hybrid DFT (HSE06) predicts that GaSiSe (R-3m, No. 166) has a computed E$_{gap}$ of 1.6 eV. r2SCAN+rVV10 predicts that Sc3Ge2SbTe8 (Cm) has a computed E$_{gap}$ of 0.8 eV. DD-RSH-CAM predicts that MgAlPS (R3m) has a computed E$_{gap}$ of 3.5 eV. In experiments on Zn3As2 (tetragonal), the band gap is 0.93 eV (300 K). hybrid DFT (HSE06) gives Zn$_{3}$As$_{2}$ (zinc arsenide) (Cmmm, No. 65) a computed E$_{gap}$ of 0.0 eV. hybrid DFT (HSE06) predicts that Sn4TeSe3 (Pm) has a computed E$_{gap}$ of 0.9 eV. Experiment gives ZrSe3 (P21/m) an optical gap of 1.25 eV (ZrSe3 type). hybrid DFT (HSE06) gives ZrSe$_{3}$ (zirconium triselenide) (P2$_{1}$/m, No. 11) a computed E$_{gap}$ of 1.0 eV. DFT (r2SCAN) gives CsInZrTe$_{3}$ (P2$_{1}$/c, No. 14) a computed E$_{gap}$ of 0.0 eV. r2SCANh predicts that CsMgH$_{3}$ (P6$_{3}$/mmc, No. 194) has a computed E$_{gap}$ of 4.3 eV. hybrid DFT (HSE06) predicts that Ba$_{6}$Gd$_{2}$Te$_{3}$O$_{18}$ (Immm, No. 71) has a computed E$_{gap}$ of 5.2 eV. G0W0 with spin-orbit coupling gives SrHf(BO3)2 (R-3) a computed E$_{gap}$ of 8.2 eV. hybrid DFT (HSE06) predicts that Ga$_{2}$Al$_{2}$Hf$_{3}$Sn$_{2}$O$_{16}$ (C2/m, No. 12) has a computed E$_{gap}$ of 4.8 eV. HSE06+D3 predicts that AgNO$_{3}$ (silver nitrate) (P2$_{1}$2$_{1}$2$_{1}$, No. 19) has a computed E$_{gap}$ of 4.2 eV.